Crystal  Symmetry  Case  observed  Theory  Remark  Result
HfTaGaC  P-3m1  -  -  DFT (PBEsol)  -  bulk modulus B0 177 GPa
MnCoNi2Te8  C2/m  -  -  r2SCAN+rVV10  not the ground state  atomic volume 23.6 A^3/atom
Al3PAs2  P6_3mc  -  -  r2SCAN meta-GGA  without LO-TO splitting  maximum zone-center phonon frequency (no LO-TO splitting) 459 cm-1
CsCl2  I4/mmm  uniaxial [100] strain of -1%  -  r2SCAN meta-GGA  -  atomic volume 39.3 A^3/atom
Cu2In2STe3  C2  -  -  PBEsol0+SOC  -  calculated minimum vertical band gap 1.461 eV
CoPt4Ni  P4/mmm  +2.25% uniaxial strain along [100]  -  DFT (PBEsol)  -  average DOS within approximately ±0.2 eV of the Fermi level 1.239 states/eV per atom; spin polarization ratio near the Fermi energy -44.18 %; maximum atom-resolved spin moment 2.008 Bohr magnetons; strain energy Es 6.764 meV atom⁻¹; uniaxial tensile stress (negative in compression) 6.459 GPa
AuIn2SnBi  P3m1  -  -  DFT (PBEsol)  -  atomic volume 26.7 A^3/atom
HgZnS2  Pmn2_1  -  -  r2SCAN-L  doubtful  harmonic average of the effective mass of holes over crystal directions 0.286 m_0
Pd2PtSn  P4/mmm  (001) biaxial strain, ε = -1.5%  -  LAK  doubtful: the average over energy may be far from the value at the Fermi level itself, and can even change the other way  average DOS within approximately ±0.2 eV of the Fermi level 0.315 states/eV per atom
BaAuSi  Pmma  -  -  HSE06 hybrid DFT  -  calculated energy gap 0.00 eV
Cd2ZnTe3  Cmc2_1  -  -  PET-OMat-S (machine-learned potential)  -  bulk modulus B0 37 GPa
Ca6SiGeO2  Fm-3m  -  -  HSE06 hybrid DFT  -  atomic volume 20.9 A^3/atom
W3RuCN  C2  -  -  r2SCAN+SOC  -  atomic volume 12.2 A^3/atom
Mg5PdIn  P4/mmm  -  -  PET-OMat-S (machine-learned potential)  -  atomic volume 21.7 A^3/atom
Cd2YSbO6  R3  -  -  QSGW  -  calculated minimum vertical band gap 4.564 eV
Al2PSb  P3m1  uniaxial [11-20] strain of +3%  -  TM  -  calculated energy gap 0.26 eV
NiAgC4N4  Cmcm  -  -  PET-OMat-S+D3(BJ) (machine-learned potential)  -  formation energy 0.49 eV/atom
CuAu2AsTe4  I-42m  -  -  r2SCAN meta-GGA  -  atomic volume 29.3 A^3/atom
Pd4GeSi  P4mm  on the lattice of Ni4GeSi  -  r2SCAN meta-GGA  -  average DOS within approximately ±0.2 eV of the Fermi level 0.107 states/eV per atom; orientationally averaged unscreened plasma frequency 3.791 eV; ħω_p,ab 3.912 eV; free-carrier plasma energy in the c direction 3.537 eV; direction-averaged resistivity scaling figure of merit (ρ0λ) 27.30 10⁻¹⁶ Ω m²; resistivity–mean free path product in the basal plane 24.48 10⁻¹⁶ Ω m²
FeIr2Cd3  P4/mmm  in the FeIr2Al3 lattice  -  DFT-LDA  -  average DOS within approximately ±0.2 eV of the Fermi level 0.669 states/eV per atom; spin polarization ratio near the Fermi energy -52.64 %; maximum atom-resolved spin moment 1.990 Bohr magnetons
W2VSi2C5  P3m1  -  -  DFT (PBEsol)  -  average DOS within approximately ±0.2 eV of the Fermi level 0.365 states/eV per atom
MgAs2O6  C2/m  -  -  HSE06 hybrid DFT  -  calculated minimum vertical band gap 4.854 eV; harmonic average of the effective mass of holes over crystal directions 2.591 m_0; modulus of rigidity (Hill average) 37.80 GPa; E_Hill 91.48 GPa; Hill-averaged Poisson ratio 0.210; longitudinal wave velocity of the polycrystalline aggregate 5.094 km s⁻¹
In3Sn  Pm-3m  -  -  r2SCAN meta-GGA  doubtful  average DOS within approximately ±0.2 eV of the Fermi level 0.419 states/eV per atom
NaRbTe  F-43m  -  -  LMBJ  -  me* 0.40 m_0
Pt3Cd  Pm-3m  -  -  rev-vdW-DF2  doubtful: differences from other cells or methods may come from unequal k-meshes, smearings or other settings; without LO-TO splitting  maximum zone-center phonon frequency (no LO-TO splitting) 190 cm-1
KRbTe  F-43m  -  -  r2SCAN+rVV10  -  atomic volume 48.0 A^3/atom
SnSiGe2  P-4m2  (001) biaxial strain, ε = -0.75%  -  GFN1-xTB (tight binding)  -  atomic volume 25.1 A^3/atom
ZrPd3Au2  Cmmm  (001) biaxial strain, ε = +2%  -  r2SCAN meta-GGA  -  atomic volume 16.8 A^3/atom
K2TlGaSe6  Cm  -  -  DFT (PBEsol)  -  atomic volume 28.0 A^3/atom
TiIr  Pmma  -  -  HSE06 hybrid DFT  -  lowest zone-centre optic mode frequency (negative when imaginary) 85.87 cm-1
Cs2LiAlCl6  Fm-3m  under an applied pressure of 0.5 GPa  -  r2SCAN+D4  -  static dielectric constant κ 14.4
wurtzite ZnSe  -  +2% (11-20) biaxial strain, out-of-plane dimension fixed  unstrained ZnSe (wurtzite, P63mc): band gap = 2.83 eV (300 K)  GW (G0W0@HSE06)  -  calculated minimum vertical band gap 2.700 eV